Simulation summary

We ran scalar-relativistic r2SCAN on an isolated system of one neutral magnesium atom and one neutral zirconium atom (Φ = V/V<sub>C</sub>, with V<sub>C</sub> the bare-nucleus Coulomb repulsion, lowest electronic state found) (remark: not checked against measurements) and found that its screening function (0.5 Å apart) is 0.0714, its screening function (0.6 Å apart) is 0.0478, its screening function (0.7 Å apart) is 0.0330 and its screening function (0.8 Å apart) is 0.0241.

We ran r2SCAN+rVV10 on Pca2₁ HfO<sub>2</sub> with 12.5% Al on cation sites and 6.25% F on anion sites (0 GPa, one Hf<sub>28</sub>Al<sub>4</sub>O<sub>60</sub>F<sub>4</sub> quasirandom supercell, lowest of the unconstrained ferroelectric switching paths found, 32 formula units) (remark: not checked against measurements; a more distorted form of the stress-free polar phase is lower) and found that its switching barrier is 35.5 meV per formula unit.

We ran PBE0-D3(BJ)/SMD//B3LYP-D4 on the aqueous cleavage of the Si-Si bond of SiH(OH)-SiH2 in the ring SiH(OH)(SiH2)3 (a cluster model of amorphous silicon) by HF2⁻ (3 further explicit waters, etchant at 1 mol/L, associative path) (remark: this method missed its lab check; the change with temperature is unreliable) and found that its log10 of the Eyring rate per bond in s⁻¹ (80 °C, 1 mol/L of etchant) is 3.8.

When tetrakis(dimethylamido)hafnium adsorbed on a full inhibitor layer of 3-hexyne (bound by hexyne → C6H9* + ½ H2; 2.7 per nm²), less one molecule per cell, on clean copper (111) surface (1.48 nm² surface unit cell) is calculated with transition-state theory on r2SCAN+rVV10 (remark: not checked against measurements; with estimated vibrations), the Arrhenius activation energy of molecular desorption (250 °C) is 0.81 eV, the log10 of the prefactor of molecular desorption in s⁻¹ (250 °C) is 19.1, the log10 of the rate constant of molecular desorption in s⁻¹ (150 °C) is 9.4, the log10 of the rate constant of molecular desorption in s⁻¹ (250 °C) is 11.3 and the log10 of the rate constant of molecular desorption in s⁻¹ (350 °C) is 12.5.